{"compound": "W3Ta5", "space_group": "Im-3m", "system": "without spin polarization", "method": "r2SCAN+rVV10", "bulk modulus B_0 [GPa]": 249}